Simulation summary

Calculations on Rh2F13 (P-1) with r²SCAN yield a max. atomic moment of 1.31 Bohr magnetons, a magnetisation μ_0M of 0.00 T and a ferromagnetic stabilization energy relative to the lowest competing magnetic order of -6 meV per magnetic atom.

Calculations on Ta3Mn8Al5 (I4/mmm) with r²SCAN yield a max. atomic moment of 3.16 Bohr magnetons, a magnetisation μ_0M of 1.06 T, an absolute spin polarisation at the Fermi level of 20 % and a ferromagnetic stabilization energy relative to the lowest competing magnetic order of 90 meV per magnetic atom.